Computed values

According to DFT (LDA), a neutral H interstitial in Cs4HBr3 [Cmmm] (32-atom cell, from the pure elements) (remark: doubtful: it includes the strain energy of another functional's geometry) has a formation enthalpy of 0.37 eV.
At the DFT-HSE06 level, a neutral titanium self-interstitial in Ba<sub>2</sub>TiNbO<sub>6</sub> (barium titanium niobium oxide) [Fm-3m] (40-site supercell, all Δμ = 0 relative to the elemental phases) (remark: doubtful: it includes the strain energy of another functional's geometry) shows a formation enthalpy of 5.44 eV.
According to SevenNet-l3i5 (machine-learned potential), a neutral argon interstitial defect in Ba<sub>3</sub>CaTe<sub>4</sub> (barium calcium telluride) [P2/c] (32-site supercell, all Δμ = 0 relative to the elemental phases) has a formation enthalpy of 0.56 eV.
At the DFT-PBEsol level, a neutral indium-on-arsenic antisite (site 2 of 3) in InAl<sub>4</sub>As<sub>3</sub>Sb<sub>2</sub> [Cm] (30-site supercell, all Δμ = 0 relative to the elemental phases) (remark: doubtful) shows a formation enthalpy of 2.94 eV.
According to DFT-r2SCAN, a neutral vacant germanium site in Cs<sub>2</sub>GeAs<sub>2</sub> [Ibam] (30-site supercell, all Δμ = 0 relative to the elemental phases) has a formation enthalpy of 3.51 eV.
At the DFT-r2SCAN level, a neutral phosphorus-on-arsenic antisite (site 2 of 3) in In<sub>6</sub>N<sub>2</sub>PAs<sub>3</sub> [P1] (24-site supercell, all Δμ = 0 relative to the elemental phases) shows a formation enthalpy of 0.00 eV.
According to OFR2, a neutral Sb vacancy (site 4 of 8) in GaAl7Sb8 [Cm] (32-atom cell, from the pure elements) (remark: doubtful: it includes the strain energy of another functional's geometry) has a formation enthalpy of 3.42 eV.
At the DFT-r2SCAN level, a neutral platinum-on-tin antisite in Pt<sub>2</sub>GeSn [Pmmn] (32-site supercell, all Δμ = 0 relative to the elemental phases) shows a formation enthalpy of 1.35 eV.